Calculated properties

* lead cadmium tin telluride PbCdSnTe3 [Imm2]: DFT-r2SCAN average DOS within approximately ±0.2 eV of the Fermi level 0.104 states/eV per atom
* vanadium iron cobalt germanide VFeCoGe [F-43m], keeping the VFeCoSi lattice: DFT-r2SCAN average DOS within approximately ±0.2 eV of the Fermi level 0.304 states/eV per atom, mean carrier speed at the Fermi energy 2.306 10⁵ m/s, spin polarization near the Fermi level 90.04 %, highest spin magnetic moment among all atomic sites 1.203 μ_B
* zirconium vanadium boride Zr2VB4 [Immm]: optB88-vdW average DOS within approximately ±0.2 eV of the Fermi level 0.452 states/eV per atom
* intermetallic SrPdAu4 [P-6m2]: DFT-r2SCAN average DOS within approximately ±0.2 eV of the Fermi level 0.260 states/eV per atom, direction-averaged Drude plasma frequency 4.987 eV, unscreened plasma energy in the basal plane 4.837 eV, ω_p ∥ c 5.275 eV, mean ρ_0 × λ over crystal directions 17.56 10⁻¹⁶ Ω m², ρ_0λ within the basal plane 19.01 10⁻¹⁶ Ω m²
* lanthanum gold zinc germanide LaAuZn2Ge [Imm2]: r2SCAN-L average DOS within approximately ±0.2 eV of the Fermi level 0.351 states/eV per atom
* HfCrSi2C4 [P3m1]: DFT-r2SCAN average DOS within approximately ±0.2 eV of the Fermi level 0.065 states/eV per atom, spin polarization near the Fermi level 96.25 %, highest spin magnetic moment among all atomic sites 1.853 μ_B
* intermetallic RuIn2 [P4/mmm]: DFT-PBEsol average DOS within approximately ±0.2 eV of the Fermi level 0.446 states/eV per atom, mean carrier speed at the Fermi energy 7.422 10⁵ m/s, direction-averaged Drude plasma frequency 5.795 eV, unscreened plasma energy in the basal plane 6.166 eV, ω_p ∥ c 4.970 eV, mean ρ_0 × λ over crystal directions 11.53 10⁻¹⁶ Ω m²
* intermetallic MoNiSn [P6_3/mmc], keeping the NbNiSn lattice: r2SCAN-L average DOS within approximately ±0.2 eV of the Fermi level 0.681 states/eV per atom, spin polarization near the Fermi level 5.46 %, highest spin magnetic moment among all atomic sites 0.985 μ_B
* intermetallic MgLaAu2Zn2 [P-3m1]: SCAN+rVV10 average DOS within approximately ±0.2 eV of the Fermi level 0.534 states/eV per atom
* intermetallic YZr2Au [P4mm]: HISS+SOC average DOS within approximately ±0.2 eV of the Fermi level 0.539 states/eV per atom, mean carrier speed at the Fermi energy 4.103 10⁵ m/s
* CuCoP [F-43m]: DFT-PBEsol average DOS within approximately ±0.2 eV of the Fermi level 0.789 states/eV per atom, mean carrier speed at the Fermi energy 4.558 10⁵ m/s, Hill shear modulus 61.04 GPa, E_VRH 165.4 GPa, second-order elastic constant C11 254.6 GPa, second-order elastic constant C12 157.4 GPa
* intermetallic MgNbCuNi [F-43m]: DFT-PBEsol average DOS within approximately ±0.2 eV of the Fermi level 0.462 states/eV per atom, mean carrier speed at the Fermi energy 2.766 10⁵ m/s, Hill shear modulus 59.64 GPa, E_VRH 157.8 GPa, second-order elastic constant C11 198.7 GPa, second-order elastic constant C12 123.0 GPa
* HfRuTi2N2 [Pm]: WC average DOS within approximately ±0.2 eV of the Fermi level 0.533 states/eV per atom
* strontium hafnium aluminum oxide Sr2HfAlO6 [Fm-3m]: SCAN average DOS within approximately ±0.2 eV of the Fermi level 0.445 states/eV per atom
* intermetallic Au3ZnGa2 [P4/mmm]: DFT-HSE06 average DOS within approximately ±0.2 eV of the Fermi level 0.244 states/eV per atom
* ordered CaHf0.5Zr0.5As2 [P2/m], keeping the Ca2HfZrP4 lattice: DFT-r2SCAN average DOS within approximately ±0.2 eV of the Fermi level 0.115 states/eV per atom